Relaxed structures from a DFT study of the ligand transfer F* + Si(CH3)4 → CH3* + SiF(CH3)3, which hands CH3 to a top Ga atom (originally bonded to 5 F) on GaF3(01-12) at its fivefold site

They can include metastable forms and reference structures, such as a clean host or a free molecule. Learned potentials proposed many of the starting structures, and made any amorphous part.

A slab (C4F144Ga48H12Si), relaxed in r2SCAN+rVV10 with the first 56 atoms held:
209
Lattice="14.2072 0 0 0.9766 14.1736 0 0 0 27.5" pbc="T T F"
F 6.819 0.623 6
F 13.922 0.623 6
F 3.511 4.167 6.001
F 10.614 4.166 6
F 7.306 7.71 6
F 14.411 7.71 6
F 3.999 11.253 6
F 11.103 11.253 6
F 2.131 0.551 7.268
F 9.235 0.551 7.268
F 4.355 1.89 7.332
F 11.459 1.89 7.331
F 5.927 4.095 7.269
F 13.031 4.095 7.268
F 1.047 5.433 7.332
F 8.151 5.433 7.331
F 2.62 7.638 7.269
F 9.723 7.638 7.268
F 4.843 8.977 7.332
F 11.947 8.977 7.331
F 6.415 11.182 7.269
F 13.519 11.181 7.269
F 1.536 12.52 7.332
F 8.639 12.52 7.331
Ga 0.254 0.226 7.605
Ga 7.357 0.226 7.605
Ga 4.05 3.77 7.606
Ga 11.153 3.77 7.605
Ga 0.742 7.313 7.606
Ga 7.846 7.313 7.605
Ga 4.538 10.857 7.605
Ga 11.642 10.857 7.605
Ga 3.792 0.278 8.02
Ga 10.896 0.278 8.02
Ga 0.484 3.821 8.02
Ga 7.588 3.821 8.02
Ga 4.28 7.365 8.02
Ga 11.384 7.365 8.02
Ga 0.973 10.908 8.02
Ga 8.076 10.908 8.02
F 7.137 2.047 8.249
F 14.241 2.047 8.249
F 2.252 3.317 8.225
F 9.355 3.317 8.225
F 3.829 5.591 8.25
F 10.933 5.591 8.249
F 6.048 6.86 8.226
F 13.151 6.86 8.225
F 7.626 9.134 8.249
F 14.729 9.134 8.25
F 2.74 10.403 8.225
F 9.844 10.403 8.225
F 4.318 12.678 8.249
F 11.421 12.678 8.249
F 6.536 13.947 8.225
F 13.639 13.947 8.225
F 4.584 3.437 9.459
F 11.674 3.442 9.468
F 1.21 7.03 9.543
F 8.374 6.989 9.458
F 5.067 10.537 9.461
F 12.139 10.564 9.493
F 1.754 14.059 9.454
F 8.856 14.085 9.467
F 3.411 0.884 9.707
F 10.513 0.881 9.708
F 7.221 4.422 9.713
F 14.262 4.461 9.672
F 3.922 7.963 9.71
F 11.041 7.97 9.711
F 7.711 11.524 9.707
F 14.812 11.491 9.715
F 12.867 0.894 10.848
F 0.991 2.221 10.782
F 2.47 4.406 10.805
F 6.266 7.976 10.838
F 2.952 11.517 10.841
F 5.762 0.898 10.854
F 8.115 2.254 10.878
F 9.575 4.438 10.892
F 4.84 5.765 10.873
F 11.917 5.779 10.863
F 8.603 9.344 10.862
F 10.054 11.546 10.905
F 5.291 12.883 10.87
F 12.395 12.88 10.903
F 13.39 7.966 10.996
F 1.515 9.301 10.966
Ga 0.457 0.452 11.198
Ga 7.567 0.477 11.216
Ga 4.275 4.01 11.208
Ga 11.381 4.014 11.221
Ga 8.064 7.565 11.207
Ga 4.747 11.095 11.212
Ga 11.856 11.1 11.283
Ga 0.716 3.997 11.357
Ga 0.98 7.538 11.399
Ga 4.022 0.475 11.471
Ga 11.121 0.478 11.472
Ga 7.822 4.028 11.485
Ga 4.531 7.554 11.479
Ga 11.617 7.563 11.482
Ga 1.208 11.088 11.482
Ga 8.308 11.116 11.477
F 2.208 0.077 11.829
F 9.312 0.077 11.843
F 3.732 2.306 11.831
F 10.839 2.311 11.834
F 6.013 3.596 11.843
F 13.137 3.586 11.831
F 7.526 5.851 11.838
F 2.762 7.05 11.806
F 9.8 7.13 11.802
F 4.234 9.384 11.836
F 11.288 9.385 11.833
F 6.498 10.699 11.82
F 13.613 10.67 11.829
F 0.908 12.934 11.822
F 8.002 12.951 11.838
F 0.443 5.762 11.876
F 0.093 1.114 12.979
F 7.182 1.131 12.982
F 3.843 4.612 13
F 11.091 4.641 13.018
F 7.698 8.206 12.972
F 4.396 11.76 12.974
F 1.282 3.453 13.076
F 11.54 11.716 13.059
F 4.552 0.166 13.242
F 11.688 0.185 13.226
F 8.374 3.688 13.24
F 5.122 7.183 13.206
F 12.081 7.161 13.22
F 0.771 8.002 13.214
F 1.797 10.808 13.21
F 8.812 10.779 13.236
F 2.464 1.081 14.444
F 9.567 1.088 14.449
F 11.988 2.481 14.438
F 6.275 4.579 14.421
F 1.489 5.761 14.418
F 3.057 8.121 14.365
F 10.046 8.131 14.442
F 12.398 9.523 14.372
F 5.39 9.553 14.414
F 13.891 11.788 14.378
F 2.083 13.085 14.413
F 4.812 2.476 14.527
F 8.656 5.992 14.485
F 6.75 11.7 14.489
F 9.114 13.111 14.476
Ga 0.682 0.668 14.649
Ga 7.765 0.725 14.664
Ga 11.557 4.248 14.736
Ga 4.478 4.275 14.679
Ga 8.256 7.803 14.666
Ga 4.948 11.327 14.663
Ga 1.056 4.069 14.79
Ga 12.13 11.319 14.808
F 13.446 4.494 14.947
Ga 4.766 7.811 15.044
Ga 4.266 0.674 15.101
Ga 11.371 0.713 15.057
Ga 8.067 4.242 15.089
Ga 1.294 7.726 15.145
Ga 11.865 7.809 15.052
Ga 1.437 11.334 15.05
Ga 8.558 11.325 15.09
F 6.621 7.324 15.342
F 13.606 7.271 15.282
F 0.876 9.599 15.349
F 10.381 10.907 15.34
F 6.116 0.282 15.383
F 13.262 0.31 15.392
F 7.593 2.392 15.433
F 9.91 3.764 15.394
F 4.324 5.918 15.45
F 11.364 5.908 15.444
F 8.088 9.473 15.442
F 3.318 10.869 15.361
F 4.77 13.015 15.421
F 11.852 13.098 15.387
F 0.585 2.398 15.477
F 2.792 3.809 15.457
F 12.71 10.934 16.616
F 3.863 1.231 16.704
F 11.09 1.341 16.666
F 7.688 4.781 16.702
F 11.463 8.305 16.688
F 4.554 8.39 16.679
F 8.226 11.898 16.709
F 1.22 12.014 16.658
H 2.458 6.409 17.014
C 1.734 7.221 16.972
H 0.815 6.924 17.477
H 2.169 8.075 17.488
H 10.11 11.362 18.146
H 14.012 13.085 18.249
H 12.307 13.567 18.186
Si 12.562 11.112 18.313
H 10.575 9.68 18.442
H 13.526 8.879 18.539
H 14.789 10.131 18.549
C 13.015 12.868 18.634
C 10.804 10.716 18.69
C 13.79 9.873 18.906
H 13.018 13.052 19.713
H 10.621 10.867 19.757
H 13.815 9.837 19.997

A slab (C4F144Ga48H12Si), relaxed in r2SCAN+rVV10 with the first 56 atoms held:
209
Lattice="14.2072 0 0 0.9766 14.1736 0 0 0 27.5" pbc="T T F"
F 6.819 0.623 6
F 13.922 0.623 6
F 3.511 4.167 6.001
F 10.614 4.166 6
F 7.306 7.71 6
F 14.411 7.71 6
F 3.999 11.253 6
F 11.103 11.253 6
F 2.131 0.551 7.268
F 9.235 0.551 7.268
F 4.355 1.89 7.332
F 11.459 1.89 7.331
F 5.927 4.095 7.269
F 13.031 4.095 7.268
F 1.047 5.433 7.332
F 8.151 5.433 7.331
F 2.62 7.638 7.269
F 9.723 7.638 7.268
F 4.843 8.977 7.332
F 11.947 8.977 7.331
F 6.415 11.182 7.269
F 13.519 11.181 7.269
F 1.536 12.52 7.332
F 8.639 12.52 7.331
Ga 0.254 0.226 7.605
Ga 7.357 0.226 7.605
Ga 4.05 3.77 7.606
Ga 11.153 3.77 7.605
Ga 0.742 7.313 7.606
Ga 7.846 7.313 7.605
Ga 4.538 10.857 7.605
Ga 11.642 10.857 7.605
Ga 3.792 0.278 8.02
Ga 10.896 0.278 8.02
Ga 0.484 3.821 8.02
Ga 7.588 3.821 8.02
Ga 4.28 7.365 8.02
Ga 11.384 7.365 8.02
Ga 0.973 10.908 8.02
Ga 8.076 10.908 8.02
F 7.137 2.047 8.249
F 14.241 2.047 8.249
F 2.252 3.317 8.225
F 9.355 3.317 8.225
F 3.829 5.591 8.25
F 10.933 5.591 8.249
F 6.048 6.86 8.226
F 13.151 6.86 8.225
F 7.626 9.134 8.249
F 14.729 9.134 8.25
F 2.74 10.403 8.225
F 9.844 10.403 8.225
F 4.318 12.678 8.249
F 11.421 12.678 8.249
F 6.536 13.947 8.225
F 13.639 13.947 8.225
F 11.679 3.446 9.469
F 4.563 3.459 9.487
F 1.207 7.035 9.546
F 8.378 6.992 9.458
F 5.063 10.534 9.461
F 12.159 10.544 9.469
F 1.75 14.057 9.454
F 8.86 14.08 9.465
F 3.41 0.877 9.706
F 10.517 0.888 9.708
F 7.231 4.426 9.712
F 14.273 4.465 9.673
F 3.915 7.956 9.711
F 11.044 7.978 9.712
F 7.7 11.52 9.706
F 14.801 11.485 9.717
F 0.994 2.223 10.779
F 6.265 7.975 10.825
F 2.942 11.516 10.846
F 5.768 0.887 10.854
F 12.867 0.896 10.855
F 8.132 2.248 10.869
F 2.48 4.418 10.857
F 9.585 4.441 10.887
F 4.839 5.759 10.912
F 11.919 5.79 10.872
F 8.605 9.344 10.865
F 10.045 11.537 10.855
F 5.29 12.873 10.86
F 12.394 12.888 10.871
F 13.385 7.98 10.997
F 1.495 9.309 10.977
Ga 0.462 0.456 11.197
Ga 7.572 0.478 11.211
Ga 11.387 4.019 11.221
Ga 8.058 7.563 11.205
Ga 4.742 11.093 11.21
Ga 11.847 11.108 11.221
Ga 4.283 4.003 11.274
Ga 0.721 4 11.36
Ga 0.975 7.538 11.402
Ga 4.024 0.464 11.468
Ga 11.124 0.483 11.473
Ga 7.832 4.023 11.479
Ga 4.527 7.553 11.475
Ga 11.616 7.573 11.487
Ga 1.199 11.095 11.487
Ga 8.305 11.113 11.475
F 2.206 0.066 11.827
F 9.319 0.073 11.84
F 3.723 2.283 11.832
F 10.845 2.313 11.843
F 6.038 3.565 11.832
F 13.14 3.585 11.824
F 7.535 5.848 11.838
F 2.754 7.061 11.817
F 9.801 7.141 11.802
F 4.227 9.386 11.828
F 11.299 9.409 11.837
F 6.497 10.698 11.824
F 13.587 10.707 11.845
F 0.897 12.939 11.819
F 8.016 12.946 11.838
F 0.426 5.768 11.872
F 0.092 1.109 12.978
F 7.198 1.124 12.982
F 11.111 4.65 13.019
F 7.693 8.213 12.967
F 4.381 11.752 12.972
F 11.463 11.778 12.981
F 1.268 3.445 13.076
F 3.916 4.547 13.087
F 4.555 0.113 13.227
F 11.668 0.154 13.238
F 8.41 3.679 13.224
F 5.137 7.23 13.195
F 12.085 7.215 13.235
F 0.749 8.01 13.215
F 1.756 10.815 13.225
F 8.837 10.788 13.237
F 4.8 2.414 14.426
F 11.989 2.469 14.434
F 6.319 4.59 14.382
F 1.448 5.772 14.4
F 3.041 8.18 14.354
F 10.04 8.154 14.412
F 5.397 9.568 14.433
F 13.84 11.764 14.443
F 2.067 13.076 14.395
F 2.467 1.06 14.462
F 9.581 1.06 14.477
F 8.669 6.002 14.48
F 12.399 9.584 14.481
F 6.756 11.711 14.456
F 9.134 13.104 14.476
Ga 0.684 0.662 14.648
Ga 7.773 0.722 14.666
Ga 11.563 4.24 14.736
Ga 8.252 7.809 14.66
Ga 4.952 11.341 14.659
Ga 12.054 11.378 14.666
Ga 1.055 4.07 14.785
Ga 4.544 4.221 14.834
F 13.441 4.49 14.968
Ga 4.749 7.82 15.023
Ga 4.285 0.678 15.074
Ga 11.387 0.705 15.079
Ga 8.072 4.248 15.061
Ga 1.289 7.728 15.13
Ga 11.835 7.808 15.083
Ga 1.446 11.332 15.076
Ga 8.549 11.332 15.093
F 6.624 7.336 15.349
F 13.584 7.309 15.304
F 6.134 0.271 15.387
F 13.261 0.293 15.38
F 7.6 2.394 15.427
F 9.915 3.751 15.379
F 11.355 5.905 15.44
F 4.274 5.977 15.351
F 8.098 9.485 15.433
F 0.877 9.603 15.366
F 3.322 10.885 15.37
F 10.407 10.942 15.381
F 4.784 13.02 15.424
F 0.568 2.387 15.464
F 2.752 3.803 15.466
F 11.891 13.056 15.452
F 5.11 3.835 16.641
F 1.181 12.053 16.649
F 3.913 1.209 16.704
F 11.11 1.332 16.683
F 7.774 4.778 16.704
F 11.373 8.321 16.689
F 4.545 8.372 16.675
F 8.194 11.905 16.702
C 1.733 7.196 16.95
H 2.542 6.469 16.967
H 0.84 6.779 17.416
H 2.054 8.071 17.512
H 4.916 6.462 18.134
H 2.937 2.695 18.319
Si 5.019 4.001 18.344
H 2.592 4.444 18.323
H 6.565 5.903 18.444
H 7.183 2.885 18.498
H 5.848 1.712 18.59
C 3.242 3.662 18.722
C 5.516 5.738 18.69
C 6.189 2.698 18.909
H 3.095 3.643 19.805
H 5.374 5.949 19.754
H 6.27 2.695 19.998
